DFT results

According to DD-r2SCAN, a strontium substitutional on hafnium paired with a lanthanum substitutional on zirconium in HfZrO4 (hafnium zirconate) (Pc, no. 7) (alloy with ordered site occupancies, energetically preferred defect structure taken separately for each charge) (remark: not checked against measurements) has a transition level above valence band (0/-1) of 1.13 eV, a pressure coefficient of the transition level's height above the valence band (0/-1) of 2 meV/GPa and a pressure coefficient of the transition level's depth below the conduction band (0/-1) of 11 meV/GPa.
According to r2SCAN+rVV10+SOC, an adatom of Pt on free-standing monolayer GaSe (remark: the same atoms are lower as another defect; such values missed their lab check) has a transition level above valence band (-1/-2) of 2.67 eV, a transition level below conduction band (-1/-2) of -0.10 eV and a transition level relative to the vacuum level (-1/-2) of -3.39 eV.
According to r2SCAN, hydrogen in an interstitial position in cubic boron monoarsenide (F-43m, no. 216) (net magnetization 1 μB (q = 0), 0 μB (q = -1), metastable geometry for q = -1) (remark: this method missed its lab check) has a transition level above valence band (0/-1) of 1.22 eV and a transition level below conduction band (0/-1) of 0.16 eV.
At the r2SCAN with HSE06 band edges level, a boron substitutional on phosphorus in InAlP2 (P-4m2, no. 115) shows a transition level above valence band (0/-1) of 0.51 eV, a transition level below conduction band (0/-1) of 1.75 eV, a transition level above valence band (-1/-2) of 1.11 eV and a transition level below conduction band (-1/-2) of 1.16 eV.